Formula, Space group, System, Functional, Remark, Result
TiGe2O6, C2/c, -, r2SCAN, -, VBM shift per unit temperature at 300 K excluding lattice expansion 0.66 meV/K; shift of the valence band top due to zero-point vibrations in a fixed cell 337 meV; VB edge energy shift ΔEv at 300 K excluding lattice expansion 467 meV
erbium cobaltate (ErCoO3), Pnma, 600 K, r2SCAN+U, -, a-axis lattice thermal conductivity 5.3 W m-1 K-1; b-direction phonon thermal conductivity kph 4.9 W m-1 K-1; phonon thermal conductivity parallel to c 5.0 W m-1 K-1
Ba2OTe, P4/nmm, -, r2SCAN+rVV10, -, root-mean-square displacement of barium along the c axis at 298 K 0.111 Å; rms thermal displacement of Ba atoms normal to the c axis at 298 K 0.114 Å; root-mean-square displacement of oxygen along the c axis at 298 K 0.105 Å; rms thermal displacement of O atoms normal to the c axis at 298 K 0.116 Å; root-mean-square displacement of tellurium along the c axis at 298 K 0.118 Å; rms thermal displacement of Te atoms normal to the c axis at 298 K 0.117 Å
In6S2Se3, R-3m, 300 K, r2SCAN+rVV10, "metallic, and in good metals electrons carry most of the heat; the lattice part leaves out scattering by electrons, so may be too high", phonon thermal conductivity in the a direction inside one 100 nm grain 0.76 W m-1 K-1; intragrain lattice thermal conductivity along b for a grain size of 100 nm 0.76 W m-1 K-1; c-axis lattice thermal conductivity of a single 100 nm grain 0.38 W m-1 K-1